First-principles data

We ran SCAN on AuGaO2 (P4mm) and found that its N(E) within ~0.2 eV of E_F is 0.420 states/eV per atom.
We ran PBE on TlFeO3 (R-3c) (-1% (10-10) biaxial strain) and found that its N(E) within ~0.2 eV of E_F is 0.486 states/eV per atom, its DOS spin polarization near E_F is -48.51 %, its maximum site-projected spin moment is 2.743 μ_B, its energy difference ΔE with respect to the unstrained lattice is 1.869 meV/atom and its mean in-plane stress σ_∥ (positive = tensile) is -2.338 GPa.
We ran PBE+D3(BJ) on AlBAs2 (P-6m2) and found that its N(E) within ~0.2 eV of E_F is 0.071 states/eV per atom.
When CoAgGe2 (Pmn2_1) (at 3 GPa) is calculated with PW91, the N(E) within ~0.2 eV of E_F is 0.390 states/eV per atom.
We ran PBEsol on rutile-type WO2 and found that its N(E) within ~0.2 eV of E_F is 0.251 states/eV per atom.
When HfTa2TiSi4 (Pmmm) (at 10 GPa) is calculated with LDA, the N(E) within ~0.2 eV of E_F is 0.457 states/eV per atom.
We ran optB88-vdW on TiTaRuCu (F-43m) (at 2 GPa) and found that its N(E) within ~0.2 eV of E_F is 0.817 states/eV per atom and its average band velocity magnitude at E_F is 2.683 10⁵ m/s.
We ran PBEsol on Sn (Ia-3) and found that its N(E) within ~0.2 eV of E_F is 0.267 states/eV per atom and its E − E(P63/mmc) is 43.63 meV/atom.
We ran LDA on AgIn (P4/mmm) (+1% (110) biaxial strain) and found that its N(E) within ~0.2 eV of E_F is 0.325 states/eV per atom, its average band velocity magnitude at E_F is 12.55 10⁵ m/s, its energy difference ΔE with respect to the unstrained lattice is 0.997 meV/atom and its mean in-plane stress σ_∥ (positive = tensile) is 0.878 GPa.
When TaWCo6 (P4/mmm) (-3.6% uniaxial strain along [110], other dimensions held) is calculated with PBEsol, the N(E) within ~0.2 eV of E_F is 0.938 states/eV per atom and the maximum site-projected spin moment is 0.000 μ_B.
We ran rVV10 on TaMoSe3Te (P3m1) and found that its N(E) within ~0.2 eV of E_F is 0.492 states/eV per atom.
We ran PBE on W3Co3GeSi2 (P-62m) and found that its N(E) within ~0.2 eV of E_F is 0.971 states/eV per atom.
When KTiS2 (R-3m) (+1.5% (11-20) biaxial strain) is calculated with PBEsol, the N(E) within ~0.2 eV of E_F is 0.463 states/eV per atom, the average band velocity magnitude at E_F is 1.935 10⁵ m/s, the DOS spin polarization near E_F is 58.06 % and the maximum site-projected spin moment is 0.829 μ_B.
We ran r2SCAN on SrAl4 (I4/mmm) (+1.5% uniaxial strain parallel to [001]) (remark: doubtful) and found that its N(E) within ~0.2 eV of E_F is 0.228 states/eV per atom.
We ran LDA on Fe6PtNi (P4/mmm) (-0.75% (110) biaxial strain) and found that its N(E) within ~0.2 eV of E_F is 1.049 states/eV per atom, its DOS spin polarization near E_F is -53.07 % and its maximum site-projected spin moment is 2.646 μ_B.
We ran r2SCAN on Li2PdIn (F-43m) and found that its N(E) within ~0.2 eV of E_F is 0.353 states/eV per atom and its average band velocity magnitude at E_F is 9.325 10⁵ m/s.
When Si2CGe (P3m1) (at 4 GPa) is calculated with PBE, the N(E) within ~0.2 eV of E_F is 0.269 states/eV per atom.
When Ag3CuNi2Sn2 (P-4m2) (+1.6% strain along the [100] axis, no transverse cell relaxation) is calculated with LDA, the N(E) within ~0.2 eV of E_F is 0.476 states/eV per atom.
We ran LDA on ordered HfSe0.5S0.5 (Imm2) and found that its N(E) within ~0.2 eV of E_F is 0.073 states/eV per atom.
We ran SCAN on CoPd3Ge2Si2 (Pm) and found that its N(E) within ~0.2 eV of E_F is 0.275 states/eV per atom.
When ZrNiSi4 (R-3m) is calculated with r2SCAN, the N(E) within ~0.2 eV of E_F is 0.260 states/eV per atom.
We ran PBEsol on Co2ZrSi2 (I4/mmm) and found that its N(E) within ~0.2 eV of E_F is 0.527 states/eV per atom.
When Nb4BPSe2 (P-3m1) is calculated with PBE, the N(E) within ~0.2 eV of E_F is 0.556 states/eV per atom.
We ran PW91 on PtPd3Si4 (Pm) and found that its N(E) within ~0.2 eV of E_F is 0.290 states/eV per atom.
We ran PBEsol on LaPt4In (F-43m) (-0.5% (001) biaxial strain) and found that its N(E) within ~0.2 eV of E_F is 0.471 states/eV per atom, its energy difference ΔE with respect to the unstrained lattice is 0.621 meV/atom and its mean in-plane stress σ_∥ (positive = tensile) is -1.078 GPa.
We ran PBE on Ru5Pt3Ag2 (Cmmm) and found that its N(E) within ~0.2 eV of E_F is 1.461 states/eV per atom, its DOS spin polarization near E_F is 0.22 % and its maximum site-projected spin moment is 0.355 μ_B.
When CoPd2Ni3 (Amm2) (-3.6% biaxial strain in the (001) plane, other dimensions held) is calculated with vdW-DF-cx, the N(E) within ~0.2 eV of E_F is 1.284 states/eV per atom, the DOS spin polarization near E_F is -74.32 % and the maximum site-projected spin moment is 1.774 μ_B.
When MoTiTe4 (P-3m1) is calculated with PBE, the N(E) within ~0.2 eV of E_F is 0.488 states/eV per atom.
We ran PBEsol on PtCu (Amm2) and found that its N(E) within ~0.2 eV of E_F is 0.816 states/eV per atom and its average band velocity magnitude at E_F is 4.540 10⁵ m/s.
We ran r2SCAN on MoGa4 (Immm) (remark: doubtful) and found that its N(E) within ~0.2 eV of E_F is 0.184 states/eV per atom.
We ran PBE+D3(BJ) on MoReTe4 (P-6m2) and found that its N(E) within ~0.2 eV of E_F is 0.560 states/eV per atom, its DOS spin polarization near E_F is 25.84 % and its maximum site-projected spin moment is 0.512 μ_B.
When Ni3Cu3Sn2 (R3m) (at 3 GPa) is calculated with LDA (VWN), the N(E) within ~0.2 eV of E_F is 0.444 states/eV per atom.